DFT results

DFT-HSE06 predicts that defect complex of an oxygen vacancy and an added chlorine atom near the a-HfO2/a-In2O3 heterointerface (2.0 Å into the amorphous HfO2 from interface 1) (remark: one site in one model; a metastable level; this method missed its lab check) has a (+2/+1) charge transition level above the a-In2O3 VBM of 0.97 eV.